DFT results

Q: What does derived from the RPA on formation and cohesion (on PBEsol's orbitals) give for NaSn$_2$Tl (I4/mmm, tetragonal)?
A: The RPA formation energy per Na atom is -0.45 eV.

Q: What does derived from the RPA on formation and cohesion (on PBEsol's orbitals) give for BiKNa$_2$ (Fm-3m, cubic)?
A: The RPA formation energy per Na atom is -0.98 eV.